According to r²SCAN + spin-orbit coupling + Boltzmann transport with a constant mean free path, Hf2Pd [I4/mmm, No. 139] (relaxed using the r2SCAN functional) (remark: not checked against measurements) has a three-axis average of the transverse orbital MR at a field-mean free path product of 100 T nm of 0.50 %, a three-axis average of the transverse orbital MR at a field-mean free path product of 1000 T nm of 20 %, a relative resistivity change from orbital motion in a longitudinal magnetic field, averaged over three axes at Bℓ = 100 T nm of 0.24 % and a relative resistivity change from orbital motion in a longitudinal magnetic field, averaged over three axes at Bℓ = 1000 T nm of 11 %.